With HSE06 + spin-orbit coupling, we obtain for the In$_{0.6875}$Al$_{0.3125}$As$_{0.1875}$P$_{0.8125}$/InP interface, strained to InP (001) a conduction band discontinuity ΔE$_c$ (positive if higher in InP) of -0.327 eV, a valence band discontinuity ΔE$_v$ (positive if higher in In$_{0.6875}$Al$_{0.3125}$As$_{0.1875}$P$_{0.8125}$) of 0.014 eV, a calculated band gap of In$_{0.6875}$Al$_{0.3125}$As$_{0.1875}$P$_{0.8125}$ of 1.697 eV and a calculated band gap of InP of 1.384 eV.
With r²SCAN+rVV10, we obtain for tetragonal CuAlSe$_2$(101)/tetragonal Cu$_2$ZnGeSe$_4$(101) a W$_{sep}$ of 1.39 J/m², a minimum interfacial distance of 2.36 Å and an interfacial dipole shift of -0.26 eV.
With r²SCAN+rVV10 with HSE06 band edges, we obtain for orthorhombic PtSi(011) on chalcopyrite AgAlTe$_2$(110) (remark: this method failed a lab check: a barrier's change between two metals on one substrate) an n-type Schottky barrier height of 1.10 eV and a p-type Schottky barrier height of 0.86 eV.
With r²SCAN+rVV10, we obtain for D019 Ti$_3$Al(10-10)/tetragonal TaAs(001) a minimum interfacial distance of 2.50 Å and a junction contact potential of -0.68 eV.